Calculated properties

Hf3NbS8 (P-3m1), neutral S interstitial, 36-atom cell, from the pure elements by PET-OMAD-S (machine-learned potential) (remark: doubtful: it includes the strain energy of another functional's geometry) -> formation energy E_f 1.16 eV
monoclinic Mg2NiBr6 (C2/m, #12), Te_Br defect (next to 2 Mg and 1 Ni), 1 in every 18 substituted by r2SCAN+rVV10 -> total spin magnetic moment of the cell 5 Bohr magnetons, maximum site-projected spin moment 1.553 Bohr magnetons
Cs4RhO4 (C2/m), (010) surface, 9.9 Å film by r²SCAN -> maximum site-projected spin moment 1.452 Bohr magnetons
trigonal La2Pt3NiIn2 (P3m1, #156), (11-20) slab, 6.9-Å-thick slab by PBEsol -> calculated energy band gap 0.00 eV
orthorhombic CsSnF3 (Pnma, #62), (010) slab, 6.8-Å-thick slab by HSE06 -> ionization potential (IP) 5.06 eV
orthorhombic LaCu2Sb2 (Cmme, #67), Pb_Sb defect (5-fold site), 1 in every 12 substituted by HSE06 (remark: doubtful: it includes the strain energy of another functional's geometry) -> substitution energy E_sub 0.71 eV
tetragonal Al4Zr4Te3Se (I4mm, #107) by PBEsol -> atomic volume 21.9 Å^3/atom
La2PTe (R3m) by PBEsol -> density of states within about 0.2 eV of the Fermi energy 0.639 states/eV per atom, mean Fermi velocity ⟨v_F⟩ 3.103 10⁵ m/s, VRH shear modulus G 35.00 GPa, Young's modulus (Voigt–Reuss–Hill average) 89.55 GPa, stiffness matrix element C11 99.34 GPa, stiffness matrix element C12 44.31 GPa
Mg7Pt2Au2 (Imm2) by LDA (remark: doubtful: it includes the strain energy of another functional's geometry) -> E_form -0.62 eV atom⁻¹
Pt2Pd4In (C2/m), (100) surface, 8.6 Å film by r²SCAN -> specific surface energy 1.92 J/m^2
tetragonal Sc3AuIn2 (P4/mmm, #123) by PBEsol -> lowest zone-center optical phonon frequency (negative if imaginary) 60.76 1/cm
Nb3In (Pm-3n) by r2SCAN+D3(BJ) -> density of states within about 0.4 eV of the Fermi energy 1.233 states/eV per atom
tetragonal Ba2AgO4 (I4/mmm, #139), (100) slab, 10.3-Å-thick slab by MS-PBEl -> density of states within about 0.2 eV of the Fermi energy 0.418 states/eV per atom
NiSeS (R-3m), sheet, 1 layer by HSE06+D3(BJ) -> calculated energy band gap 0.00 eV
ZrNi6Al (P4/mmm), Zn substituting for Ni (next to 4 Al and 8 Ni), 1 in 24 by PBEsol -> substitution energy E_sub -0.26 eV
monoclinic La4As2SbBi (P2/m, #10), Lu_La defect (next to 3 As, 2 Bi and 1 Sb), 1 in every 16 substituted by HSE06 (remark: doubtful: it includes the strain energy of another functional's geometry) -> substitution energy E_sub 0.71 eV
tetragonal GdTl9Te6 (I4/m, #87), Hg_Tl defect (9-fold site), 1 in every 18 substituted by PET-OMat-S (machine-learned potential) -> substitution energy E_sub 0.68 eV
orthorhombic GaAl4PAs4 (Imm2, #44) by LDA (remark: doubtful: it includes the strain energy of another functional's geometry) -> E_form -0.45 eV atom⁻¹
tetragonal GdPt2Ge2 (P4/nmm, #129), (100) slab, 4.3-Å-thick slab by HSE06 (remark: doubtful) -> density of states within about 0.2 eV of the Fermi energy 0.332 states/eV per atom
Hf2WIrO8 (Cmmm), neutral O vacancy (next to 2 Hf and 1 Ir), 24-atom cell by PBEsol (remark: doubtful) -> calculated largest gap near E_F 0.225 eV
D019 Ti3In (P63/mmc), Cu substituting for In, 16.7% Cu by r²SCAN -> unit-cell edge length a 5.845 Å, lattice constant c 4.761 Å, mean distance between the dopant and its 12 nearest neighbours 2.869 Å, volumetric strain based on volume per atom -2.059 %
tetragonal MgSc2Co (P4/mmm, #123) by PET-OMat-S (machine-learned potential) -> atomic volume 19.6 Å^3/atom
tetragonal Ti2Pd2Ag (P4/mbm, #127), (100) slab, 7.4-Å-thick slab by optB88-vdW (remark: doubtful: it includes the strain energy of another functional's geometry) -> specific surface energy 1.99 J/m^2
Y3Pd8Au (Cm), Ag substituting for Pd (site 4 of 4), 1 in 24 by r²SCAN (remark: doubtful: the cells may differ in a second way, such as a distortion that only some of them made, so their differences needn't come from the stated change) -> substitution energy E_sub 0.64 eV
monoclinic Sc2Mo2C3 (C2/m, #12) by PBEsol -> E_form -0.51 eV atom⁻¹
Zn7Al (I4/mmm), (100) surface, 5.8 Å film by r²SCAN (remark: doubtful) -> density of states within about 0.2 eV of the Fermi energy 0.335 states/eV per atom
stannite-type Cu2ZnSiTe4, substitutional vanadium impurity at the Si site, 1 in every 4 substituted by HSE06 (remark: doubtful: the moment doesn't fit the electron count, so bands are partly filled on this k-mesh) -> calculated largest gap near E_F 0.959 eV, calculated E_LUMO − E_HOMO 0.000 eV, total spin magnetic moment of the cell 1.497 Bohr magnetons, maximum site-projected spin moment 2.074 Bohr magnetons [experiment: undoped Cu2ZnSiTe4 (tetragonal, I-42m): band gap = 1.47 eV]
orthorhombic La2Pt4PdGa3 (C222, #21), Zn_Ga defect (8-fold site), 1 in every 9 substituted by PBEsol -> density of states within about 0.4 eV of the Fermi energy 0.470 states/eV per atom
A15 Mo3Al (Pm-3n, #223), Sn_Mo defect, 1 in every 24 substituted by SG4 -> density of states within about 0.4 eV of the Fermi energy 0.518 states/eV per atom
orthorhombic CaCu3PdZn2 (Fmm2, #42) by r²SCAN -> density of states within about 0.4 eV of the Fermi energy 0.325 states/eV per atom, mixing enthalpy with respect to I4/mmm CaCu4Zn2 and I4/mmm CaPd4Zn2 -30.01 meV per atom
CdZn2Se2Te (Cm), neutral Se vacancy (next to 1 Cd and 3 Zn), 36-atom cell by DSH -> calculated largest gap near E_F 2.500 eV, calculated E_LUMO − E_HOMO 2.500 eV
Y8Sb3Te4 (C2/m), P substituting for Te (site 3 of 3), 1 in 8 by LDA -> density of states within about 0.4 eV of the Fermi energy 0.462 states/eV per atom